Simulation summary

uncovered (111) face of iridium, Ir atom (bonded to 5 C, and to 3 Ir of the surface) of intact adsorbed (1,3-cyclohexadiene)(methylcyclopentadienyl)iridium, coverage = 0.98/nm2 by PBEsol ΔSCF on r²SCAN+rVV10 geometries (remark: not checked against measurements; partly dissociated, with a bond stretched by over 18%; less sure for a transition metal in a compound) => core-level Ir 4f7/2 binding-energy shift (relative to Ir bonded to 9 C in gaseous Ir(MeCp)(chd), after adding the adsorbate-free surface's work function) -0.14 eV
(101) face of alpha-cristobalite SiO₂ carrying 4.9 hydroxyls per square nanometre as single silanols, Ir atom (in a molecule with no bond to the surface; bonded to 9 C) of intact adsorbed (1,3-cyclohexadiene)(methylcyclopentadienyl)iridium, coverage = 0.61/nm2 by r²SCAN ΔSCF on r²SCAN+rVV10 geometries (remark: not checked against measurements; less sure for a transition metal in a compound) => core-level Ir 4f7/2 binding-energy shift (relative to Ir bonded to 9 C in gaseous Ir(MeCp)(chd)) 0.12 eV, initial-state part of the Ir 4f7/2 shift (relative to Ir bonded to 9 C in gaseous Ir(MeCp)(chd)) 0.72 eV, final-state (screening) part of the Ir 4f7/2 shift (relative to Ir bonded to 9 C in gaseous Ir(MeCp)(chd)) -0.60 eV